DFT results

| Crystal | Space group | Method | DOS(E_F) [per eV per atom] |
|---|---|---|---|
| Zr5Si2Se2 | Cmce, #64 | r²SCAN | 0.39 |
| Zr4AuAs | P4/mcc | r²SCAN | 0.69 |
| Nd2ScSi2 | P4/mbm, #127 | r²SCAN | 0.59 |
| MnNbTe4 | P2/m | r2SCAN+rVV10 | 0.37 |